Calculated properties

cubic Sr5Cu6O8 (Im-3m) | r2SCAN | modulus of rigidity: 45 GPa | Young's modulus E: 118 GPa